(110)-oriented ScInZnSe3 surface [Cmcm], 11.2 Å film / r2SCAN meta-GGA / surface energy per unit area: 0.4 J/m^2
(100)-oriented CaNiPN surface [P4/nmm], 9.0 Å film / DFT-LDA (remark: doubtful: it includes the strain energy of another functional's geometry) / surface energy per unit area: 1.6 J/m^2